AlCu3O6Y2 [C2/m, monoclinic]; MACE-MPA-0 (machine-learned potential) (remark: doubtful: the cell and its end members may not have kept one structure); energy of mixing from CuAlO2 and CuYO2 in the R-3m structure: 70.31 meV/atom